| Compound | Space group | Case | Theory | Remark | Result |
|---|---|---|---|---|---|
| a-InGaZnO (In:Ga:Zn = 2:2:1) | - | O atom (bonded to 2 In and 2 Ga; 3.97 Å from the defect) at interstitial H (charge +1; as a hydroxyl; nearest metals Ga at 2.4 Å, In at 2.5 Å, Zn at 2.8 Å, Ga at 2.9 Å and In at 3.4 Å) | r2SCAN | not checked against measurements; a learned potential made the glass; without the cell's charged background, about 0.2 eV higher per unit of positive charge; with the core hole its sign may differ | O 1s XPS binding energy shift (initial-state approximation) referenced to the mean of all O sites in the defect-free film 0.20 eV; defect-induced initial-state shift in the O 1s binding energy of the same atom 0.10 eV |
| gas-phase dissociative ionization e⁻ + Ru(PhEt)(C4H6) → Ru(C4H6)⁺ + PhEt + 2 e⁻ | - | PhEt: ethylbenzene, ligand: butadiene | PBE0-D3(BJ)//ωB97X-D3(BJ) | not checked against measurements | thermodynamic energy threshold E<sub>thr</sub> at 0 K 9.38 eV |
| InGaZnO<sub>4</sub> (amorphous, low density, 5.53 g/cm³) | - | O atom (bonded to 3 In and 1 Zn; 3.68 Å from the defect) at interstitial H (charge -1; as a hydroxyl; nearest metals Ga at 2.4 Å, In at 2.6 Å, In at 2.8 Å, Ga at 2.8 Å and In at 2.8 Å) | HSE06 on r2SCAN geometries | such values missed their lab check; a learned potential made the glass; the structure isn't a minimum in HSE06; metals trap two of the electrons, and in HSE06 such forms are almost never as stable as charge +1; includes a lasting rearrangement of the glass; the sign means little, as η is near 1 | NQCC C_Q for ¹⁷O -4.05 MHz |
| Si(100)-(2×1) with coadsorbed OH and H (one pair per dimer, all OH along one edge of the dimer row) | - | band of the symmetric Si-C stretch of CH3 bonded to Si (mixed with the symmetric Si-O stretch of O bonded to two Si; rock of CH3 bonded to Si; one mode per cell) at the reacting site after the step O-H* + SiMe3(NMe2) → O-SiMe3* + HNMe2, simulation cell of 1.2 nm² | PBEsol | not checked against measurements; the product may have lower forms | infrared intensity I<sub>⊥</sub> (per cell, field perpendicular to the surface plane) 0.6 km/mol |
| the gas-phase silylation Al(C2H5)3 + SiH4 → Al(C2H5)2(SiH3) + C2H6 | - | - | transition-state theory with Eckart tunneling on PW6B95-D3(BJ)//ωB97X-D3(BJ) | not checked against measurements | log10 rate constant (cm3 molecule-1 s-1, 100 °C, high-P limit) -27.9; log10 rate constant (cm3 molecule-1 s-1, 200 °C, high-P limit) -24.8; log10 rate constant (cm3 molecule-1 s-1, 300 °C, high-P limit) -22.7; log10 rate constant (cm3 molecule-1 s-1, 400 °C, high-P limit) -21.2 |
| CH<sub>4</sub>/Ru(0001), clean surface | - | molecular adsorption, coverage 0.99 nm⁻² | r2SCAN+rVV10 | this method missed its lab check | adsorption energy E<sub>ads</sub> (negative = exothermic) -0.19 eV |
| cobalt disilicide (CoSi<sub>2</sub>) | - | (335) slab, fluorite-type, no reconstruction, stepped surface with (111) terraces ending in a full Si-Co-Si layer, edge termination ranked third in stability by PBEsol at the midpoint of the chemical potential range, minimum coordination number 4 (on Co), Si-deficient by 1 atom per period with respect to the crystal and its terraces | PBEsol | not checked against measurements | work function 4.66 eV |
| wet-etch step in which aqueous F⁻ breaks the Ge-O bond of the GeO<sub>2</sub> cluster model GeCl<sub>3</sub>-OGeH<sub>3</sub> | - | associative attack at 1 molar etchant, with 3 more water molecules included explicitly | ωB97M-V/SMD//B3LYP-D4 | this method missed its lab check; in ωB97M-V/SMD it lies below a neighboring minimum, so is no barrier from that side | relative Gibbs energy of TS1 (Ge-F formation, 25 °C, separated reactants taken as zero) 41.0 kJ mol⁻¹ |
| reaction SF<sub>5</sub>Br(g) + e⁻ → SF<sub>4</sub>Br⁻(g) + F(g) | - | - | ωB97M-V//ωB97X-D3(BJ) | not checked against measurements | thermodynamic energy threshold E<sub>thr</sub> at 0 K -0.60 eV |
| amorphous HfO2 between Ti3AlC(001) electrodes | - | O atom (bonded to 3 Hf at 2.06 to 2.07 Å; 2.4 Å from the defect's centre; 3.9 Å into the amorphous HfO2 from the electrode's outer plane) at an O vacancy (1.8 Å into the amorphous HfO2 from the electrode's outer plane) in a stack | LAK ΔSCF on r2SCAN geometries | atoms' shifts narrowly missed their lab check; one small model of the interface; the stack's own moments are left out; the oxide's binding energies are probably too high | O 1s BE (vs. E<sub>F</sub>, calibrated to one measured line) 530.82 eV |
| a-Al<sub>2</sub>O<sub>3</sub> with 7.2 F/nm² | - | tricarbonyl(trimethylenemethane)ruthenium adsorbed, 1.11 nm² periodic slab, gas held at 10 Pa | transition-state theory on rev-vdW-DF2//r2SCAN+rVV10 | not checked against measurements; one patch of a glass that a learned potential made; the slab has a lower form | log10 θ<sub>eq</sub> of the intact molecule at 250 °C, neglecting reactions -5.4 |
| otherwise clean pseudomorphic Si<sub>0.5</sub>Ge<sub>0.5</sub>(001)-2×1 on Si (−2.0% in-plane strain) | - | reaction H* + H* → H2(g) (recombinative desorption) at the two atoms of one dimer (Ge-H and Ge-H), surface supercell of 2.36 nm² | r2SCAN+rVV10 | one random arrangement of the alloy; other bonds change too; the surface rearranged as it relaxed | ΔE<sub>ZPE</sub> of activation -0.11 eV; ZPE(separated products) − ZPE(initial state) -0.14 eV |
| single gas-phase pair of neutral Zn and Se atoms | - | lowest electronic state found, head-on collision, vs. center-of-mass energy | scalar-relativistic LDA | not checked against measurements | closest-approach distance at 1000 eV 0.580 angstrom; closest-approach distance at 3000 eV 0.4041 angstrom |
| excess oxygen atom in a-Ru<sub>72</sub>B<sub>28</sub> | - | in one cell, at the most stable site, with nearby atoms B 1.44, Ru 2.04, Ru 2.10, Ru 2.16, Ru 2.44 Å away, without zero-point energy | RPBE on rescaled r2SCAN geometries | not checked against measurements; a learned potential made the glass | energy change per atom on dissolving from triplet O<sub>2</sub> gas into the most stable site -0.05 eV |
| amorphous SiO<sub>2</sub> film surface with an areal OH density of 4.1/nm² | - | reaction Mo(CO)6 → Mo(CO)5* + CO at a full inhibitor layer of 1,2,4-triazole (bound by triazole + OH* → C2H2N3* + H2O; 3.4 per nm²), less one molecule per cell,, 1.45 nm² periodic slab, gas held at 10 Pa | transition-state theory on r2SCAN+rVV10 | not checked against measurements; one patch of a glass that a learned potential made; the slab has a lower form; with estimated vibrations | log10 of the prefactor of the reaction from the adsorbed state in s⁻¹ at 250 °C 12.1; log10 of the forward rate constant from the adsorbed state (s⁻¹) at 250 °C -4.8 |
| the aqueous cleavage of the Si-Si bond of SiH3-SiH3 (a cluster model of silicon) by HF | - | 3 further explicit waters, etchant at 1 mol/L, associative path | ωB97M-V/SMD//B3LYP-D4 | this method missed its lab check; in ωB97M-V/SMD it lies below a neighboring minimum, so is no barrier from that side | Gibbs free energy of the first transition state (Si-F bond formation and 2 H transfers) relative to the separated reactants at 25 °C 84.7 kJ mol⁻¹ |
| gas-phase reaction BMe2Et → BMe2 + Et | - | - | PBE0-D3(BJ) | not checked against measurements | bond dissociation enthalpy, ΔH_298 402.3 kJ mol⁻¹; reaction entropy at 298 K and 1 bar 191 J/(mol K) |
| GaEt3 adsorbed on a free monolayer of h-BN | - | molecular adsorption, coverage 0.74 nm⁻² | r2SCAN+rVV10 | - | shortest nonbonded Ga···N distance between adsorbate Ga and surface N 3.21 angstrom |
| vapor-phase elimination of atomic F from TaF(OH) to give Ta(OH) | - | - | ωB97M-V//ωB97X-D3(BJ) | not checked against measurements; a ground state's spin is unsure | BDE at 0 K 6.53 eV |
| a-InGaZnO (In:Ga:Zn = 1:3:2) | - | Ga atom (neighbours O at 1.89, 1.97, 1.97 and 2.06 Å; H at 1.64 Å; nearest metal Ga at 3.02 Å; 1.64 Å from the defect) at interstitial H (charge -1; as H on metal; nearest metals Ga at 1.6 Å, Zn at 1.8 Å, Ga at 3.0 Å, Ga at 3.3 Å and Zn at 3.4 Å) | r2SCAN | such values missed their lab check; a learned potential made the glass; usually not the lowest form at this charge; the sign means little, as η is near 1 | ⁷¹Ga quadrupole coupling C_Q (eQV_zz/h) -15.2 MHz; EFG asymmetry parameter η 0.90 |
| OH⁻-mediated Ga–P bond scission in the GaP model cluster GaCl<sub>2</sub>(H<sub>2</sub>O)-PH<sub>2</sub> in water | - | 3 further explicit waters, etchant at 1 mol/L, an alternative to the lowest path found, hydrolysis | ωB97M-V/C-PCM//B3LYP-D4 | this method missed its lab check; the metal has fewer neighbors than in many solids, so may react far more easily than its film; the metal may hold too few waters; ωB97M-V's barriers on metals are below measured ones | largest free energy barrier at 25 °C measured from the reactants or any preceding minimum 115.9 kJ mol⁻¹ |
| zircon-type hafnium orthosilicate | - | substitutional F impurity at the O site (F<sub>O</sub>), charge 0, spin 1/2, about Cs symmetry, nucleus: O with 1 Si at 1.61 Å and 2 Hf at 2.17 Å, 1.61 Å from the atom with the most spin | r2SCAN on HSE06 geometries | this charge is never the stable one; in a test radical the isotropic part was over 25% off the all-electron value | isotropic part of the ¹⁷O hyperfine tensor -68.0 MHz; ¹⁷O dipolar hyperfine coupling T (A∥ = a<sub>iso</sub> + 2T) -9.18 MHz |
| single gas-phase pair of neutral Al and Xe atoms | - | lowest state found, referenced to the free atoms | scalar-relativistic CCSD(T) | not checked against measurements | potential energy of interaction with the atoms 0.4 Å apart 2443.6 eV; potential energy of interaction with the atoms 0.45 Å apart 1774.8 eV; potential energy of interaction with the atoms 0.8 Å apart 305.2 eV; potential energy of interaction with the atoms 0.9 Å apart 198.0 eV; potential energy of interaction with the atoms 1 Å apart 134.3 eV; potential energy of interaction with the atoms 1.1 Å apart 94.54 eV |
| trigonal Al<sub>3</sub>Pt<sub>2</sub> | P-3m1 | Pt on the Al site (Pt<sub>Al</sub>), aluminum site, Wyckoff 1a | r2SCAN + dilute-defect thermodynamics | not checked against measurements | effective energy of formation of the defect at low temperature, stoichiometric crystal 2.94 eV |